MgSnPbTe3 (space group Imm2); DFT (r2SCAN) (remark: doubtful); mean clamped-ion dielectric constant: 19.46; n_avg (long-wavelength limit, mean over directions): 4.411
TiAuIn (space group F-43m); DFT (PBEsol) (remark: doubtful); mean clamped-ion dielectric constant: 27.16; n_avg (long-wavelength limit, mean over directions): 5.212
orthorhombic HgZn3SeTe3 (space group #25); r²SCAN+D3(BJ)-ATM (remark: doubtful); mean clamped-ion dielectric constant: 8.672; n_avg (long-wavelength limit, mean over directions): 2.945
cubic Ba2InPO6 (space group #225); DFT (PBEsol) (remark: doubtful); mean clamped-ion dielectric constant: 5.150; n_avg (long-wavelength limit, mean over directions): 2.269
trigonal TiSi2C3 (space group #156); DFT (PBEsol) (remark: doubtful); mean clamped-ion dielectric constant: 11.50; lattice thermal conductivity at 300 K, averaged over x, y and z: 124.2 W m-1 K-1; phonon thermal conductivity κph in the plane normal to c at 300 K: 157.1 W m-1 K-1; lattice thermal conductivity parallel to c (300 K): 58.20 W m-1 K-1; average lattice thermal conductivity of the isotopically pure crystal at 300 K: 140.8 W m-1 K-1; n_avg (long-wavelength limit, mean over directions): 3.391
tetragonal Rb2NbO3F (space group #107); r²SCAN+D3(BJ)-ATM; mean clamped-ion dielectric constant: 3.532; n_avg (long-wavelength limit, mean over directions): 1.879; birefringence Δn (ne − no): -0.303
trigonal BaMgAsH (space group #156); DFT (r2SCAN); mean clamped-ion dielectric constant: 7.184; n_avg (long-wavelength limit, mean over directions): 2.680
monoclinic Ba4Sb3AsO14 (space group #12); r²SCAN+D3(BJ); mean clamped-ion dielectric constant: 4.094; n_avg (long-wavelength limit, mean over directions): 2.023
rhombohedral LuAl3O6 (space group #146); DFT (r2SCAN); mean clamped-ion dielectric constant: 3.447; n_avg (long-wavelength limit, mean over directions): 1.857; birefringence Δn (ne − no): -0.033
rhombohedral CdZn3S3Se (space group #160), on the lattice of MgZn3S3Se; DFT (PBEsol) (remark: doubtful); mean clamped-ion dielectric constant: 6.459; n_avg (long-wavelength limit, mean over directions): 2.541
monoclinic Mg2Zn2SnGeO8 (space group #12); DFT (PBEsol); mean clamped-ion dielectric constant: 4.029; n_avg (long-wavelength limit, mean over directions): 2.007
BaAlGaSe4 (space group Ama2); DFT (PBEsol); mean clamped-ion dielectric constant: 5.889; n_avg (long-wavelength limit, mean over directions): 2.427